At the DFT-PBEsol level, Zr2WMo3N6 [P3m1, no. 156] ((11-20)-plane biaxial strain: +2%) shows a volume of 10.8 Å³/atom. At the DFT-PBEsol level, IrCu [P-6m2, no. 187] shows an energy of formation of 0.15 eV/atom. According to PET-OMat-S (machine-learned potential), TiBiO3 [Pm-3m] has a bulk modulus of 179 GPa. At the DFT (r2SCAN) level, NbSn2S5Se [P3m1, no. 156] shows a calculated band gap of 0.00 eV.